Formula & Case & Functional & Remark & Result \\
\hline
GeS2 in the amorphous state & one CO2 molecule, guest stationary in the most stable position of one cell, its centre 3.4 Å from the nearest atom of the empty glass, nearest guest–host pair O–S at 3.19 Å & r²SCAN+rVV10 & a learned potential made the glass & net charge of the molecule from Bader analysis -0.04 e; internuclear distance of the longest bond in the molecule 1.171 Å; maximum atomic displacement of the glass 0.04 Å; ΔE_strain of the amorphous host 0.00 eV \\
LaAlO3 in the amorphous state & one H2O molecule, guest stationary in the most stable position of one cell, its centre 2.26 Å from the nearest atom of the empty glass, nearest guest–host pair H–O at 1.44 Å & r²SCAN+rVV10 & a learned potential made the glass; for the intact gas, which may also react with the glass; a lower site may be missing & net charge of the molecule from Bader analysis -0.11 e; internuclear distance of the longest bond in the molecule 1.040 Å; maximum atomic displacement of the glass 0.29 Å; ΔE_strain of the amorphous host 0.91 eV \\
silicon-rich hydrogenated amorphous silicon nitride (SiN:H) with 13% H (modelled as Si52N56H16) & one N2 molecule, at one cell's bottleneck, centred 1.81 Å from the nearest atom of the undisturbed glass, closest contact N to N 2.21 Å, at the transition state & r²SCAN+rVV10 & the glass is a bond-switching model; for the intact gas, which may also react with the glass; the gas reacts beyond the saddle; the gas is partly an ion, which semilocal DFT favours & net charge of the molecule from Bader analysis -0.44 e; bond length r of the molecule 1.138 Å; maximum atomic displacement of the glass 0.59 Å; ΔE_strain of the amorphous host 1.17 eV \\
amorphous In2O3 & one H2 molecule, at one cell's bottleneck, in a ring of 3 In and 3 O atoms, centred 1.81 Å from the nearest atom of the undisturbed glass, closest contact H to O 1.71 Å, at the transition state & r²SCAN+rVV10 & a learned potential made the glass; for the intact gas, which may also react with the glass; the barrier is only a lower bound for its path & net charge of the molecule from Bader analysis 0.01 e; bond length r of the molecule 0.783 Å; maximum atomic displacement of the glass 0.27 Å; ΔE_strain of the amorphous host 0.55 eV \\
MgAl2O4 in the amorphous state & one H2O molecule, guest stationary in the most stable position of one cell, its centre 2.18 Å from the nearest atom of the empty glass, nearest guest–host pair H–O at 1.65 Å & r²SCAN+rVV10 & a learned potential made the glass; bonds of the glass change; for the intact gas, which may also react with the glass & net charge of the molecule from Bader analysis -0.06 e; internuclear distance of the longest bond in the molecule 1.007 Å; maximum atomic displacement of the glass 0.55 Å; ΔE_strain of the amorphous host 0.88 eV \\
amorphous ZrO2 & one triplet O2 molecule, at one cell's lowest site, centred 2.26 Å from the nearest atom of the undisturbed glass, closest contact O to O 2.31 Å, at rest & r²SCAN+rVV10 & a learned potential made the glass; the search can miss sites where the gas takes an electron or reacts & net charge of the molecule from Bader analysis -0.17 e; molecular spin moment ratio μ_mol/μ_free 0.91; bond length r of the molecule 1.235 Å; maximum atomic displacement of the glass 0.17 Å; ΔE_strain of the amorphous host 0.21 eV \\
As2Se3 in the amorphous state & one N2 molecule, guest stationary in the most stable position of one cell, its centre 2.76 Å from the nearest atom of the empty glass, nearest guest–host pair N–Se at 3.13 Å & r²SCAN+rVV10 & a learned potential made the glass & net charge of the molecule from Bader analysis -0.10 e; bond length r of the molecule 1.115 Å; maximum atomic displacement of the glass 0.86 Å; ΔE_strain of the amorphous host 0.13 eV \\
amorphous Ga2O3 & one N2 molecule, at one cell's bottleneck, in a ring of 5 Ga and 5 O atoms, centred 1.68 Å from the nearest atom of the undisturbed glass, closest contact N to O 2.17 Å, at the transition state & r²SCAN+rVV10 & a learned potential made the glass; for the intact gas, which may also react with the glass; a lower path may be missing & net charge of the molecule from Bader analysis -0.21 e; bond length r of the molecule 1.122 Å; maximum atomic displacement of the glass 0.67 Å; ΔE_strain of the amorphous host 1.66 eV \\
amorphous SiOₓ with x = 1.5 (modelled as Si44O66) & one NH3 molecule, at one cell's lowest site, centred 2.84 Å from the nearest atom of the undisturbed glass, closest contact H to O 2.22 Å, at rest & r²SCAN+rVV10 & the glass is a bond-switching model & net charge of the molecule from Bader analysis 0.05 e; internuclear distance of the longest bond in the molecule 1.020 Å; maximum atomic displacement of the glass 0.13 Å; ΔE_strain of the amorphous host 0.07 eV \\
CaMgSi2O6 in the amorphous state & one N2 molecule, at one cell's bottleneck, in a ring of 1 Ca, 1 Mg, 3 Si and 5 O atoms, centred 1.49 Å from the nearest atom of the undisturbed glass, closest contact N to O 2.34 Å, at the transition state & r²SCAN+rVV10 & a learned potential made the glass; bonds of the glass change; a lower path may be missing & net charge of the molecule from Bader analysis -0.19 e; bond length r of the molecule 1.120 Å; maximum atomic displacement of the glass 1.24 Å; ΔE_strain of the amorphous host 1.83 eV; deformation energy E_def remaining after guest removal 0.11 eV \\
Y2Si2O7 in the amorphous state & one triplet O2 molecule, at one cell's bottleneck, in a ring of 2 Y, 3 Si and 5 O atoms, centred 1.28 Å from the nearest atom of the undisturbed glass, closest contact O to O 2.30 Å, at the transition state & r²SCAN+rVV10 & a learned potential made the glass; bonds of the glass change; the search can miss sites where the gas takes an electron or reacts; the gas is partly an ion, which semilocal DFT favours; a lower path may be missing & net charge of the molecule from Bader analysis -0.30 e; molecular spin moment ratio μ_mol/μ_free 0.86; bond length r of the molecule 1.265 Å; maximum atomic displacement of the glass 1.37 Å; ΔE_strain of the amorphous host 1.80 eV \\
La2Si2O7 in the amorphous state & one N2 molecule, guest stationary in the most stable position of one cell, its centre 2.37 Å from the nearest atom of the empty glass, nearest guest–host pair N–O at 2.40 Å & r²SCAN+rVV10 & a learned potential made the glass & net charge of the molecule from Bader analysis -0.07 e; bond length r of the molecule 1.110 Å; maximum atomic displacement of the glass 0.34 Å; ΔE_strain of the amorphous host 0.27 eV \\
Zr2Al2O7 in the amorphous state & one triplet O2 molecule, at one cell's bottleneck, in a ring of 4 Al, 3 Zr and 7 O atoms, centred 1.49 Å from the nearest atom of the undisturbed glass, closest contact O to Al 2.04 Å, at the transition state & r²SCAN+rVV10 & a learned potential made the glass; bonds of the glass change; the search can miss sites where the gas takes an electron or reacts; for the intact gas, which may also react with the glass; the gas is partly an ion, which semilocal DFT favours; a lower path may be missing & net charge of the molecule from Bader analysis -0.32 e; molecular spin moment ratio μ_mol/μ_free 0.86; bond length r of the molecule 1.250 Å; maximum atomic displacement of the glass 1.62 Å; ΔE_strain of the amorphous host 3.41 eV \\